First-principles data

## monoclinic HfPtS2Te2 (Pm), ε_biax = -1% in the (001) plane
rev-vdW-DF2 results
near-Fermi-level density of states (DOS, window half-width ≈ 0.2 eV): 0.215 states/eV per atom
strain energy: 1.479 meV atom⁻¹
average in-plane stress (tensile positive): -0.875 GPa

## InGaSSe, sheet, +2.4% uniaxial strain in its plane, at right angles to a shortest lattice vector
HSE06@PBE results
remark: doubtful
IP: 6.6 eV

## monoclinic Ta2Nb2AsP3 (C2)
PBE results
remark: doubtful: it includes the strain energy of another functional's geometry
formation energy from the elements: -0.9 eV/atom

## monoclinic CrBr2 (C2/m), at 6 GPa
PBEsol0 results
remark: not the ground state
magnetization M: 1.3 μB per atom